Calculated properties

Within AM05, ScZn3AlO6 (space group R3m) is found to have a m_h* (harmonic average over directions) of 1.085 m0. Within GGA-PBEsol, rhombohedral BiAlO3 (space group R3c) (+2.4% uniaxial strain along [11-20], other dimensions held) (remark: doubtful) is found to have a m_h* (harmonic average over directions) of 1.665 m0. tetragonal PbWO₄ (uniaxial [001] strain of +0.5%) was studied in DFT-LDA, where its m_h* (harmonic average over directions) equals 1.536 m0. Zn₂Cd₃S₃Te₂ (space group R3m) was studied in r2SCAN meta-GGA (remark: doubtful: the gap is so narrow that the bands may be inverted), where its m_h* (harmonic average over directions) equals 0.293 m0. CsRbBr₂Cl₄ (space group R-3m) was studied in GGA-PBEsol, where its m_h* (harmonic average over directions) equals 1.930 m0, its G_VRH equals 6.13 GPa, its isotropic Young's modulus in the Voigt–Reuss–Hill (VRH) scheme equals 15.85 GPa, its second-order elastic constant C11 equals 21.79 GPa and its second-order elastic constant C12 equals 9.75 GPa. CuAgSbO3 (space group Pc) was studied in GGA-PBEsol (remark: doubtful), where its m_h* (harmonic average over directions) equals 2.888 m0. Within rev-vdW-DF2, Bi₄O₃Te₃ (space group R3m) is found to have a m_h* (harmonic average over directions) of 0.190 m0. Within GGA-PBEsol, Bi2SbAsS6Se2 (space group P1) (remark: doubtful) is found to have a m_h* (harmonic average over directions) of 1.595 m0. Within r2SCAN meta-GGA, Ba2Mg2Sb3 (space group C2/m) (-0.5% uniaxial strain along [001]) is found to have a m_h* (harmonic average over directions) of 0.439 m0, a strain energy per atom of 0.196 meV per atom and a stress along the uniaxial loading direction (positive for tension) of -0.326 GPa. C₅H₅NO₃S (space group P2₁/c) (under an applied pressure of 6 GPa) was studied in vdW-DF-C09 (remark: doubtful), where its m_h* (harmonic average over directions) equals 5.774 m0. Within r2SCAN meta-GGA, Hf₂FePtSb₂ (space group I-42d) (+2.4% biaxial (001) strain at constant perpendicular cell length) (remark: doubtful) is found to have a m_h* (harmonic average over directions) of 0.386 m0. Within r²SCAN+D3(BJ), C₂MgN₂Se₂ (space group P2₁/c) (under an applied pressure of 1.5 GPa) is found to have a m_h* (harmonic average over directions) of 0.857 m0. Within PBEsol+D3(BJ), Au₂CdSiS₃Te (space group Cm) is found to have a m_h* (harmonic average over directions) of 0.419 m0. Ge₂PN₃ (space group P2₁) was studied in M11-L, where its m_h* (harmonic average over directions) equals 0.619 m0 and its median photon energy of the optical transitions equals 4.571 eV. Within optPBE-vdW, Mg₃Sc₂O₆ (space group R3m) is found to have a m_h* (harmonic average over directions) of 1.382 m0. Within r2SCAN meta-GGA, Ag2CdSiSTe3 (space group P1) (P1 order with 50% unlike pairs) is found to have a m_h* (harmonic average over directions) of 0.384 m0 and a ΔE relative to the Cm ordered structure (67% unlike pairs) of 3.633 meV per atom. GeH3BCl5NSi (space group P21/m) (at 1 GPa) was studied in r²SCAN-L, where its m_h* (harmonic average over directions) equals 2.393 m0. Within TASK, GeHfO₃ (space group Pm-3m) (under an applied pressure of 9 GPa) (remark: doubtful) is found to have a m_h* (harmonic average over directions) of 1.441 m0. Within HSE06 hybrid DFT, CdMgS₂ (space group I-42d) (remark: doubtful: two programs disagree under PBEsol) is found to have a m_h* (harmonic average over directions) of 0.556 m0. PtZnC4N4 (space group P42/mcm) (at 3 GPa) was studied in SCAN+rVV10, where its m_h* (harmonic average over directions) equals 7.634 m0. Within rVV10, C9H6FNO3Se (space group P-1) (remark: doubtful) is found to have a m_h* (harmonic average over directions) of 2.843 m0. SrCuSF (space group P4/nmm) was studied in GGA-PBEsol (remark: doubtful), where its m_h* (harmonic average over directions) equals 0.849 m0. Within r²SCAN+rVV10, PbSnTe₂ (space group P-1) is found to have a m_h* (harmonic average over directions) of 0.131 m0. In experiments on Pb0.50Sn0.50Te (alloy, NaCl type, Fm-3m), the hole mass is 0.385 m_e (4.5e+20 carriers per cm³, 77 K, susceptibility mass, p-type, Drude fit, infrared reflectivity). CO (space group Pnma) was studied in rev-vdW-DF2 (remark: doubtful), where its m_h* (harmonic average over directions) equals 4.989 m0. orthorhombic perovskite KNbO₃ was studied in WC (remark: doubtful), where its m_h* (harmonic average over directions) equals 1.631 m0. Within LDA (VWN), CsBe4As3 (space group P4/mmm) is found to have a m_h* (harmonic average over directions) of 0.257 m0. C₅H₈S₃ (space group C2/c) was studied in DFT-LDA (remark: doubtful), where its m_h* (harmonic average over directions) equals 3.156 m0. Within GGA-PBEsol, ZnNbVO₆ (space group Cm) (uniaxial [100] strain of +2%) is found to have a m_h* (harmonic average over directions) of 1.663 m0, a strain energy per atom of 1.776 meV per atom and a stress along the uniaxial loading direction (positive for tension) of 2.548 GPa. Ga₃Al₃Sb₂PAs₃ (space group Cm) (uniaxial [100] strain of +3%) was studied in r2SCAN meta-GGA, where its m_h* (harmonic average over directions) equals 0.185 m0, its strain energy per atom equals 7.389 meV per atom and its stress along the uniaxial loading direction (positive for tension) equals 3.298 GPa. PbCdSe₂ (space group P3m1) was studied in r2SCAN meta-GGA, where its m_h* (harmonic average over directions) equals 1.057 m0. Within GGA-PBEsol, ilmenite-type ZnGeO3 (space group R-3) is found to have a m_h* (harmonic average over directions) of 2.107 m0. Within r²SCAN+D3(BJ), C₂H₄N₂Te₂ (space group P2₁/c) (remark: doubtful) is found to have a m_h* (harmonic average over directions) of 1.043 m0.